Calculated properties

Formula & Symmetry & System & Method & Calculated band gap [eV] \\
\hline
IrCu8 & I4/mmm & +1.5% uniaxial strain along [110] & HSE & 0.00 \\
MgAl2GeN4 & I-42m & +1.5% biaxial strain in the (100) plane & HSE & 4.52 \\